DFT results

Q: What does PET-OMat-S (machine-learned potential) give for Pb6S5 (C2/m)?
A: The shear modulus (Hill average) is 16.79 GPa, the Young's modulus (Hill average) is 43.76 GPa, the Poisson's ratio (Hill average) is 0.303, the longitudinal speed of sound in a polycrystal is 2.813 km/s, the transverse speed of sound in a polycrystal is 1.495 km/s and the elastic Debye temperature is 163.4 K.

Q: What does DFT-PBEsol give for rhombohedral In7PAs4Sb2 (R3m)?
A: The shear modulus (Hill average) is 23.98 GPa, the Young's modulus (Hill average) is 62.36 GPa, the elastic constant C11 is 87.99 GPa, the elastic constant C12 is 36.53 GPa, the elastic constant C13 is 30.76 GPa and the elastic constant C33 is 96.28 GPa.

Task: estimate the SevenNet-0 (machine-learned potential) result for hexagonal TaW2 (P63/mmc).
Answer: shear modulus (Hill average) 44.61 GPa, Young's modulus (Hill average) 126.3 GPa, elastic constant C11 321.5 GPa, elastic constant C12 218.4 GPa, elastic constant C13 209.0 GPa and elastic constant C33 322.4 GPa

Task: estimate the SevenNet-0 (machine-learned potential) result for orthorhombic Ta2Ru3IrCo2 (Pmm2).
Answer: shear modulus (Hill average) 52.93 GPa, Young's modulus (Hill average) 148.3 GPa, Poisson's ratio (Hill average) 0.401, longitudinal speed of sound in a polycrystal 4.724 km/s, transverse speed of sound in a polycrystal 1.921 km/s and elastic Debye temperature 267.9 K

Q: What does PET-OMat-S (machine-learned potential) give for orthorhombic VIr2NbO8 (Cmm2)?
A: The shear modulus (Hill average) is 93.13 GPa, the Young's modulus (Hill average) is 245.1 GPa, the Poisson's ratio (Hill average) is 0.316, the longitudinal speed of sound in a polycrystal is 6.544 km/s, the transverse speed of sound in a polycrystal is 3.396 km/s and the elastic Debye temperature is 505.1 K.

Q: What does SevenNet-l3i5 (machine-learned potential) give for cubic Nb6NiAu (Pm-3)?
A: The shear modulus (Hill average) is 46.99 GPa, the Young's modulus (Hill average) is 130.2 GPa, the elastic constant C11 is 291.9 GPa, the elastic constant C12 is 139.0 GPa, the elastic constant C44 is 33.55 GPa and the Poisson's ratio (Hill average) is 0.386.

Q: What does PET-OMat-S (machine-learned potential) give for monoclinic In3Al2GaN5P (Cm)?
A: The shear modulus (Hill average) is 54.73 GPa, the Young's modulus (Hill average) is 142.2 GPa, the Poisson's ratio (Hill average) is 0.299, the Vickers hardness (empirical estimate) is 8.264 GPa, the longitudinal speed of sound in a polycrystal is 5.986 km/s and the transverse speed of sound in a polycrystal is 3.207 km/s.

Task: estimate the EAM (force field) result for monoclinic Ni3Co7 (C2/m).
Answer: shear modulus (Hill average) 68.47 GPa, Young's modulus (Hill average) 182.2 GPa, Poisson's ratio (Hill average) 0.330, longitudinal speed of sound in a polycrystal 5.532 km/s, transverse speed of sound in a polycrystal 2.786 km/s and elastic Debye temperature 417.2 K

Q: What does DFT (LDA) give for rhombohedral In2S2Se (R-3m)?
A: The shear modulus (Hill average) is 27.87 GPa, the Young's modulus (Hill average) is 70.57 GPa, the elastic constant C11 is 126.3 GPa, the elastic constant C12 is 44.90 GPa and the elastic constant C13 is 29.32 GPa.

Task: estimate the MACE-MPA-0 (machine-learned potential) result for monoclinic Na2ScFeO4 (P2/m).
Answer: shear modulus (Hill average) 63.28 GPa, Young's modulus (Hill average) 158.8 GPa, Poisson's ratio (Hill average) 0.255, longitudinal speed of sound in a polycrystal 7.117 km/s, transverse speed of sound in a polycrystal 4.084 km/s and elastic Debye temperature 597.8 K

Task: estimate the MACE-MPA-0 (machine-learned potential) result for rhombohedral MgZnAsH (R-3m).
Answer: shear modulus (Hill average) 19.02 GPa, Young's modulus (Hill average) 51.24 GPa, elastic constant C11 88.49 GPa, elastic constant C12 55.51 GPa, elastic constant C13 33.55 GPa and elastic constant C33 83.61 GPa

Task: estimate the PET-OMat-S (machine-learned potential) result for cubic Ti6IrBi (Pm-3).
Answer: shear modulus (Hill average) 46.66 GPa, Young's modulus (Hill average) 125.4 GPa, elastic constant C11 216.8 GPa, elastic constant C12 92.00 GPa, elastic constant C44 38.36 GPa and Poisson's ratio (Hill average) 0.344

Q: What does PET-OMat-S (machine-learned potential) give for hexagonal Hf2N2Se (P63/mmc)?
A: The shear modulus (Hill average) is 75.64 GPa, the Young's modulus (Hill average) is 196.5 GPa, the elastic constant C11 is 270.9 GPa, the elastic constant C12 is 141.2 GPa, the elastic constant C13 is 96.57 GPa and the elastic constant C33 is 261.0 GPa.

Q: What does SevenNet-0 (machine-learned potential) give for triclinic Sc2Ta2BC2 (P1)?
A: The shear modulus (Hill average) is 65.42 GPa, the Young's modulus (Hill average) is 169.1 GPa, the Poisson's ratio (Hill average) is 0.292, the longitudinal speed of sound in a polycrystal is 5.233 km/s, the transverse speed of sound in a polycrystal is 2.836 km/s and the elastic Debye temperature is 389.1 K.

Task: estimate the PET-OMat-S (machine-learned potential) result for MoRuCoAl9 (R3).
Answer: shear modulus (Hill average) 32.16 GPa, Young's modulus (Hill average) 89.25 GPa, elastic constant C11 166.1 GPa, elastic constant C12 124.1 GPa, elastic constant C13 89.72 GPa and elastic constant C33 260.2 GPa

Task: estimate the DFT-r2SCAN result for cubic NiAlSn (F-43m) (fixed NiAlGe cell) (remark: doubtful: differences from other cells or methods may come from unequal k-meshes, smearings or other settings).
Answer: shear modulus (Hill average) 68.57 GPa, Young's modulus (Hill average) 187.3 GPa, elastic constant C11 336.6 GPa, elastic constant C12 180.5 GPa and elastic constant C44 62.87 GPa

Q: What does SevenNet-0 (machine-learned potential) give for trigonal Cd7BeS6Se2 (P3m1)?
A: The shear modulus (Hill average) is 11.15 GPa, the Young's modulus (Hill average) is 31.25 GPa, the elastic constant C11 is 67.98 GPa, the elastic constant C12 is 46.75 GPa, the elastic constant C13 is 39.46 GPa and the elastic constant C33 is 91.01 GPa.

Q: What does DFT-r2SCAN give for cubic Cs2PdF6 (Fm-3m) (fixed Fr2PdF6 cell)?
A: The shear modulus (Hill average) is 6.42 GPa, the Young's modulus (Hill average) is 16.52 GPa, the elastic constant C11 is 21.81 GPa, the elastic constant C12 is 8.48 GPa and the elastic constant C44 is 6.25 GPa.

Q: What does PET-MAD-S 1.6 (machine-learned potential) give for monoclinic Ag3Cu5 (Cm)?
A: The shear modulus (Hill average) is 45.33 GPa, the Young's modulus (Hill average) is 120.4 GPa, the Poisson's ratio (Hill average) is 0.328, the longitudinal speed of sound in a polycrystal is 4.293 km/s, the transverse speed of sound in a polycrystal is 2.172 km/s and the elastic Debye temperature is 301.8 K.

Task: estimate the MACE-MPA-0 (machine-learned potential) result for monoclinic MgGaSiN3 (Cc).
Answer: shear modulus (Hill average) 102.9 GPa, Young's modulus (Hill average) 254.8 GPa, Poisson's ratio (Hill average) 0.238, longitudinal speed of sound in a polycrystal 8.563 km/s, transverse speed of sound in a polycrystal 5.021 km/s and elastic Debye temperature 742.2 K

Task: estimate the optB88-vdW result for tetragonal LaCdIn5 (P4/mmm).
Answer: shear modulus (Hill average) 13.19 GPa, Young's modulus (Hill average) 35.82 GPa, elastic constant C11 58.46 GPa, elastic constant C12 30.16 GPa, elastic constant C13 34.52 GPa and elastic constant C44 13.07 GPa

Task: estimate the rVV10 result for C13H17F2N5O2Pt (P-1).
Answer: shear modulus (Hill average) 5.28 GPa, Young's modulus (Hill average) 14.05 GPa and Poisson's ratio (Hill average) 0.330

Q: What does r2SCAN+D3(BJ) give for InSb5Te9 (P3m1)?
A: The shear modulus (Hill average) is 13.20 GPa, the Young's modulus (Hill average) is 34.60 GPa, the elastic constant C11 is 67.70 GPa, the elastic constant C12 is 27.40 GPa, the elastic constant C13 is 18.23 GPa and the elastic constant C33 is 32.73 GPa.

Q: What does PET-MAD-S 1.6+D3(BJ) (machine-learned potential) give for tetragonal K2CaCl4 (I4/mmm)?
A: The shear modulus (Hill average) is 10.63 GPa, the Young's modulus (Hill average) is 27.53 GPa, the elastic constant C11 is 53.69 GPa, the elastic constant C12 is 4.58 GPa, the elastic constant C13 is 10.27 GPa and the elastic constant C33 is 44.23 GPa.

Task: estimate the SevenNet-0 (machine-learned potential) result for tetragonal Mn2IrRh2PtAl2 (P-4m2).
Answer: shear modulus (Hill average) 20.10 GPa, Young's modulus (Hill average) 58.40 GPa, elastic constant C11 258.0 GPa, elastic constant C12 155.0 GPa, elastic constant C13 205.4 GPa and elastic constant C33 214.6 GPa

Q: What does DFT-r2SCAN give for tetragonal NbCu2Al (P4/mmm)?
A: The shear modulus (Hill average) is 65.66 GPa, the Young's modulus (Hill average) is 173.2 GPa, the elastic constant C11 is 203.4 GPa, the elastic constant C12 is 143.3 GPa, the elastic constant C13 is 135.8 GPa and the elastic constant C33 is 197.8 GPa.

Task: estimate the SevenNet-l3i5 (machine-learned potential) result for orthorhombic ordered Cd0.5Zn0.5Se0.5Te0.5 (Pmm2).
Answer: shear modulus (Hill average) 16.46 GPa, Young's modulus (Hill average) 43.92 GPa, Poisson's ratio (Hill average) 0.334, longitudinal speed of sound in a polycrystal 3.501 km/s, transverse speed of sound in a polycrystal 1.747 km/s and elastic Debye temperature 188.7 K

Q: What does MACE-MPA-0 (machine-learned potential) give for Mg2SnTe3 (P-3m1)?
A: The shear modulus (Hill average) is 23.54 GPa, the Young's modulus (Hill average) is 59.07 GPa, the elastic constant C11 is 67.81 GPa, the elastic constant C12 is 24.15 GPa, the elastic constant C13 is 26.96 GPa and the elastic constant C33 is 69.44 GPa.

Task: estimate the SevenNet-0 (machine-learned potential) result for tetragonal FeNiAl2 (P4/mmm).
Answer: shear modulus (Hill average) 74.18 GPa, Young's modulus (Hill average) 200.0 GPa, elastic constant C11 267.0 GPa, elastic constant C12 186.8 GPa, elastic constant C13 192.6 GPa and elastic constant C33 300.5 GPa

Task: estimate the PET-OMat-S (machine-learned potential) result for monoclinic Pb2Sn2HgS5 (Cm).
Answer: shear modulus (Hill average) 17.60 GPa, Young's modulus (Hill average) 44.76 GPa, Poisson's ratio (Hill average) 0.271, longitudinal speed of sound in a polycrystal 2.973 km/s, transverse speed of sound in a polycrystal 1.666 km/s and elastic Debye temperature 185.1 K

Q: What does EAM (force field) give for Ti2Ni2Au (P4/mbm)?
A: The shear modulus (Hill average) is 30.13 GPa, the Young's modulus (Hill average) is 83.45 GPa, the elastic constant C11 is 151.3 GPa, the elastic constant C12 is 98.46 GPa, the elastic constant C13 is 115.8 GPa and the elastic constant C33 is 124.5 GPa.

Task: estimate the EAM (force field) result for orthorhombic Ni5Cu7 (Cmmm).
Answer: shear modulus (Hill average) 69.80 GPa, Young's modulus (Hill average) 178.1 GPa, Poisson's ratio (Hill average) 0.276, longitudinal speed of sound in a polycrystal 5.022 km/s, transverse speed of sound in a polycrystal 2.795 km/s and elastic Debye temperature 411.3 K